{"formula": "gallium aluminum nitride Ga3AlN4", "sg": "Pm", "xc": "r2SCAN", "cell volume per atom [Å^3/atom]": 11}